Simulation summary

Crystal	Space group	System	Theory	Result	experiment
orthorhombic MgSiN2	Pna21, orthorhombic	substitutional Pd on the Si site (Pd_Si), 1-in-8 replacement	HSE06 hybrid DFT	calculated largest E_g near the Fermi energy 2.407 eV; calculated ε(lowest unoccupied) − ε(highest occupied) 1.433 eV; total spin moment m_s of the cell 2 Bohr magnetons; maximum atom-resolved spin moment 0.799 Bohr magnetons	undoped MgSiN2 (Pna21): band gap = 5.6 eV (X-ray emission and absorption)
Y3Sc4AlN8	P2, monoclinic	-	TPSSh	calculated largest E_g near the Fermi energy 0.788 eV; calculated ε(lowest unoccupied) − ε(highest occupied) 0.788 eV	-